First-principles data

Within a learned potential, on a structure that the potential relaxed and DFT didn't, CsSc2OsS2 (space group P-3m1, trigonal) is found to have a mean atomic volume of the structure optimised with a machine-learned potential and not with DFT of 22.15 A^3/atom, an E_f (MLIP energy and geometry, not DFT-relaxed) of -1.046 eV per atom and an energy relative to competing phases from a machine-learning potential, on a geometry optimized with the potential but not with DFT of 416 meV atom⁻¹.
KHf12B16Bi7 (space group P3m1, trigonal) was studied in a learned potential, on a structure that the potential relaxed and DFT didn't, where its mean atomic volume of the structure optimised with a machine-learned potential and not with DFT equals 16.10 A^3/atom, its E_f (MLIP energy and geometry, not DFT-relaxed) equals -0.762 eV per atom and its energy relative to competing phases from a machine-learning potential, on a geometry optimized with the potential but not with DFT equals 57 meV atom⁻¹.
Zn7Ga14Ge10N32 (space group Pm) was studied in a learned potential, on a structure that the potential relaxed and DFT didn't, where its mean atomic volume of the structure optimised with a machine-learned potential and not with DFT equals 11.44 A^3/atom, its E_f (MLIP energy and geometry, not DFT-relaxed) equals -0.460 eV per atom and its energy relative to competing phases from a machine-learning potential, on a geometry optimized with the potential but not with DFT equals 20 meV atom⁻¹.
Ba5Ir4As4Br2F4 (space group I4/mmm, tetragonal) was studied in a learned potential, on a structure that the potential relaxed and DFT didn't, where its mean atomic volume of the structure optimised with a machine-learned potential and not with DFT equals 21.45 A^3/atom, its E_f (MLIP energy and geometry, not DFT-relaxed) equals -2.094 eV per atom and its energy relative to competing phases from a machine-learning potential, on a geometry optimized with the potential but not with DFT equals 28 meV atom⁻¹.